Task: estimate the r²SCAN molecular dynamics result for the recoil ejection of Ga from the surface of amorphous InGaZnO4 with surface OH, after rearrangement (PKA: Ga with 4 Ga–O bonds to the surface, depth from topmost atom: 1.74 Å, E_PKA = 16.41 eV, direction: outward normal, cell: 1.16 nm², temperature: 0 K, one trajectory) (remark: a learned potential made the glass).
Answer: local magnetic moment in the atomic spheres of the Ga at 8.04 fs 0.00 Bohr magnetons, local magnetic moment in the atomic spheres of the Ga at 16.53 fs 0.00 Bohr magnetons, local magnetic moment in the atomic spheres of the Ga at 24.02 fs 0.00 Bohr magnetons, local magnetic moment in the atomic spheres of the Ga at 34.52 fs 0.32 Bohr magnetons, local magnetic moment in the atomic spheres of the Ga at 45.02 fs 0.04 Bohr magnetons and local magnetic moment in the atomic spheres of the Ga at 57.02 fs 0.01 Bohr magnetons